Q: What does MACE-MPA-0 (machine-learned potential) give for the point defect Bi_{Re} in PbRe2O6 (R-3m, no. 166) (1 in 6)?
A: The ΔE_sub is 1.02 eV.

Q: What does MACE-MPA-0 (machine-learned potential) give for Y2AlGaO6 (R3)?
A: The atomic volume is 11.0 Å3/atom.

Task: estimate the SCAN result for an atomically thin sheet of Ge4TeS3.
Answer: electron affinity 3.31 eV

Task: estimate the HSE06@PBE result for an atomically thin sheet of 3R-MoS2 (R3m, no. 160) (4 layers) (remark: doubtful).
Answer: electron affinity 3.84 eV
Experiment gives MoS2 (P63/mmc) an electron affinity of 4 eV.

Task: estimate the BLYP result for Cd4SnSiO8 (F-43m, no. 216).
Answer: mixing energy relative to Cd2SnO4 and Cd2SiO4 in the Fd-3m structure 21.00 meV/atom

Task: estimate the optB88-vdW result for an atomically thin sheet of WSSe (P-3m1, no. 164) (3 layers) (remark: doubtful).
Answer: VBM depth below vacuum 5.24 eV

Q: What does GGA-PBEsol give for Li2TaNbO6 (R-3)?
A: The elastic stiffness coefficient c13 is 103.6 GPa, the elastic stiffness coefficient c33 is 284.4 GPa, the elastic stiffness coefficient c44 is 111.3 GPa, the polycrystalline Poisson's ratio ν (Hill average) is 0.226, the longitudinal sound velocity v_l (polycrystalline) is 6.817 km/s and the polycrystalline transverse sound velocity is 4.057 km/s.

Q: What does HSE06+D3(BJ)-ATM give for the neutral point defect V_{O} (site 2 of 5) in ZrSnHf2Si4O16 (Immm, no. 71) (24-atom cell)?
A: The calculated largest gap near E_F is 2.283 eV and the calculated occupied-unoccupied gap is 1.764 eV.

Task: estimate the DFT-LDA result for the (010) surface of TiMoSi2 (P-6m2) (7.3 Å film).
Answer: work function 4.04 eV

Task: estimate the DFT-LDA result for W4Re3 (I4mm, no. 107).
Answer: lattice parameter a 3.114 Å and c-axis length 21.84 Å

Q: What does r²SCAN give for C substituting for N (next to 1 Hf, 2 Ti and 3 Zr) in HfZr4Ti2N7 (Cm) (7.14% C)?
A: The density of states N(E) averaged over approximately E_F ± 0.4 eV is 0.343 states/eV per atom.

Task: estimate the GGA-PBEsol result for a (100)-oriented surface of TaMo (Cmmm, no. 65) (6.4 Å film).
Answer: surface energy 3.66 J m-2

Q: What does PET-OMAD-S (machine-learned potential) give for Hf3Ti2N5 (Immm)?
A: The isotropic shear modulus μ (Hill approximation) is 156.9 GPa, the Hill-averaged Young's modulus is 393.8 GPa and the polycrystalline Poisson's ratio ν (Hill average) is 0.255.

Task: estimate the GGA-PBEsol result for Cd4Te3Se (P63mc, no. 186).
Answer: mixing energy relative to CdTe and CdSe in the P63mc structure 5.939 meV/atom

Task: estimate the GGA-PBEsol result for the point defect N_{O} in CaPd3O4 (Pm-3n, no. 223) (1 in 16) (remark: doubtful).
Answer: density of states N(E) averaged over approximately E_F ± 0.4 eV 0.249 states/eV per atom

Q: What does DFT-LDA give for a (110)-oriented surface of TiAl4 (C2/m, no. 12) (9.0 Å film)?
A: The density of states N(E) averaged over approximately E_F ± 0.2 eV is 0.636 states/eV per atom.

Task: estimate the GLLB-SC result for Sn4Ge4Te9S3 (P1, no. 1).
Answer: effective mass of electrons 0.32 m_e

Task: estimate the GGA-PBE result for a (010)-oriented surface of TaNbW2Si8 (Cmm2, no. 35) (12.0 Å film) (remark: doubtful: it includes the strain energy of another functional's geometry).
Answer: surface energy 2.19 J m-2

Q: What does PBE+D3(BJ) give for AlGaPAs (R3m, no. 160)?
A: The atomic volume is 21.7 Å3/atom.

Q: What does GGA-PBEsol give for the neutral point defect V_{S} in Hg4TeS3 (P-43m, no. 215) (32-atom cell, from the pure elements)?
A: The formation energy is 0.99 eV.

Task: estimate the LAK result for a (110)-oriented surface of MgO (4.5 Å film) (remark: doubtful: it includes the strain energy of another functional's geometry).
Answer: surface energy 2.58 J m-2
Experimentally, MgO (Fm-3m) has a mean surface energy of 1.04 J/m² (powder, heat of solution).

Q: What does DFT-LDA give for a (101)-oriented surface of Na2Au (I4/mcm, no. 140) (10.9 Å film)?
A: The surface energy is 0.50 J m-2.

Q: What does GGA-PBEsol give for the point defect N_{O} in YAgO2 (P63/mmc, no. 194) (1 in 16)?
A: The lattice parameter a is 3.494 Å, the c-axis length is 12.24 Å, the mean dopant-site bond length (CN = 4) is 2.221 Å and the change in cell volume per atom is 0.285 %.

Q: What does PW91 give for Sr2OsH6 (Fm-3m)?
A: The formation energy per atom is -0.60 eV per atom.

Q: What does r²SCAN give for Tl2VCS (P-6m2, no. 187)?
A: The density of states N(E) averaged over approximately E_F ± 0.2 eV is 0.108 states/eV per atom, the degree of spin polarisation around E_F is 25.00 % and the maximum site-projected spin moment is 1.130 μ_B.

Task: estimate the r²SCAN result for Cd2SnO4 (Pbam) (remark: doubtful: it includes the strain energy of another functional's geometry).
Answer: formation energy per atom -1.58 eV per atom

Task: estimate the GGA-PBE result for a neutral Li interstitial in GeSi2 (Cm) (36-atom cell, Ge-rich) (remark: doubtful: it includes the strain energy of another functional's geometry).
Answer: formation energy 0.30 eV

Task: estimate the vdW-DF-C09 result for the neutral point defect V_{Se} (site 2 of 7) in W4SSe7 (P3m1, no. 156) (36-atom cell).
Answer: calculated largest gap near E_F 0.755 eV and calculated occupied-unoccupied gap 0.755 eV

Task: estimate the r²SCAN result for a (110)-oriented surface of cubic double perovskite Ba2YTaO6 (12.0 Å film).
Answer: electron affinity 2.54 eV

Task: estimate the PBE+D3(BJ) result for an atomically thin sheet of CdZnBr4 (C2/m, no. 12) (2 layers).
Answer: electron affinity 3.93 eV

Q: What does r²SCAN give for Pt substituting for Pd in SrPd2As2 (P2/m) (1 in 12)?
A: The ΔE_sub is 0.17 eV.

Q: What does GGA-PBEsol give for CdSnPAs (R3m)?
A: The lattice parameter a is 4.238 Å, the c-axis length is 20.59 Å, the D_calc is 5.244 g/cc, the average nearest-neighbor distance is 2.530 Å and the minimum interatomic distance is 2.462 Å.